Simulation summary

Calculations on CaCu2O4 (space group No. 88) (ε_biax = -4.5% in the (001) plane, all other strains zero) with GLLB-SC yield a calculated Eg of 1.55 eV.
Calculations on CdTe (space group P63/mmc) with MS2 (remark: doubtful: it includes the strain energy of another functional's geometry) yield an enthalpy of formation of -0.24 eV atom⁻¹. In the lab, CdTe (F-43m) shows a formation enthalpy of -93 kJ/mol, or -0.48 eV/atom.
Calculations on HgV2S4 (space group Fd-3m) with r²SCAN yield a DOS within ~0.4 eV of EF of 0.656 states/eV per atom, a spin polarization near the Fermi level of 98.77 % and a largest single-site spin moment (m_max) of 1.905 μB.
Calculations on Fe3SSe2 (space group No. 187) with WC yield a DOS within ~0.4 eV of EF of 1.130 states/eV per atom, a spin polarization near the Fermi level of -40.54 % and a largest single-site spin moment (m_max) of 2.527 μB.
Calculations on rocksalt gallium arsenide with GGA-PBE yield a DOS within ~0.2 eV of EF of 0.578 states/eV per atom, a Fermi-surface average of vF of 9.199 10⁵ m/s, a shear modulus (VRH average) of 21.85 GPa, a Young's modulus (Voigt–Reuss–Hill average) of 59.48 GPa, an energy relative to zinc blende of 322.6 meV/atom and a νH of 0.361. When GaAs (sphalerite, F-43m) is measured, the Poisson's ratio is 0.29. When GaAs (zincblende, F-43m) is measured, the shear modulus is 48.8 GPa (isotropic polycrystal average) and the Young's modulus is 120 GPa.
Calculations on Ta2NbMoP4 (space group No. 156) with r²SCAN yield a volume per atom of 15.5 A^3/atom.
With GGA-PBE, we obtain for Ba4Al2TaNbO12 (space group I4/mmm) an enthalpy of formation of -2.91 eV atom⁻¹.
Calculations on KNbCl6 (space group F-43m) (+2.4% biaxial strain in the (001) plane, other dimensions held) with LDA yield a wavenumber of the lowest-lying optical phonon at the Brillouin zone centre (negative if imaginary) of -29.32 1/cm.
Calculations on graphite (carbon) (space group No. 194) with LDA yield a ΔE relative to R-3m (form 1) of -4.54 meV/atom, a shear modulus (VRH average) of 122.7 GPa, a Young's modulus (Voigt–Reuss–Hill average) of 294.5 GPa and a νH of 0.201. In the lab, it shows a shear modulus of 9.7 GPa (graphite, polycrystal, 298 K, isotropic graphite, extrapolated to zero porosity), a Young's modulus of 980 GPa (graphite, single crystal, whisker, along its axis) and a Poisson's ratio of 0.31 (graphite, polycrystal, 298 K, isotropic graphite, extrapolated to zero porosity).
Calculations on a two-dimensional crystal of ZrSnSe4 with LDA yield an electron work function of 6.01 eV.
With GGA-PBEsol, we obtain for TiNiSi4 (space group No. 166) a wavenumber of the lowest-lying optical phonon at the Brillouin zone centre (negative if imaginary) of 157.1 1/cm.
Calculations on B1 hafnium nitride (in the ScN lattice) with GGA-PBE yield a nearest-neighbor distance averaged over all atoms of 2.256 Å and an average Hf-site bond length (6 nearest neighbors) of 2.256 Å.
With LDA, we obtain for AuCu3O8 (space group No. 38) (at 2 GPa) (remark: doubtful: it relaxed to a cell whose proportions differ from the given one's by over 8%) a volume per atom of 9.4 A^3/atom.
Calculations on Al2SeS (space group P3m1) (+4.5% biaxial strain in the (0001) plane, other dimensions held) with PET-OMAD-S+D3(BJ) (machine-learned potential) yield a strain energy of 32.36 meV/atom and a mean in-plane normal stress in the tension-positive convention of 4.793 GPa.
Calculations on β-gallium nitride (ε_[001] = +1.5%, uniaxial) with LDA yield a CBM effective mass of 0.14 m₀. In experiments on unstrained GaN (zincblende, F-43m), the electron mass is 0.15 m_e.
Calculations on SrCaVO4 (space group No. 107) (applied [110]–[001] shear of +4.5%) with LDA yield a DOS within ~0.2 eV of EF of 0.329 states/eV per atom, a spin polarization near the Fermi level of 69.83 %, a largest single-site spin moment (m_max) of 0.529 μB, a strain energy of 5.677 meV/atom and a shear stress component of 3.417 GPa.